Simulation summary

HfWZr₂C₄ [R-3m] by r²SCAN -> DOS near EF (about ±0.2 eV) 0.208 states/eV per atom
AgTlBr₂Cl₂ [Cm] by rev-vdW-DF2 -> mean atomic volume 27 A^3/atom
NbRu₂Ni [P4/mmm] by r²SCAN -> length of lattice vector a 3.838 angstrom, unit-cell parameter c 3.723 angstrom, theoretical density 10.71 g/cm³, mean nearest-neighbor separation 2.674 angstrom, distance from ruthenium to the closest atom in its first coordination shell 2.674 angstrom, d_max from Ru to its first coordination shell 2.714 angstrom
ordered Sn₀.₅Ge₀.₅Pb₂ [Cm] by PBEsol -> DOS near EF (about ±0.2 eV) 0.226 states/eV per atom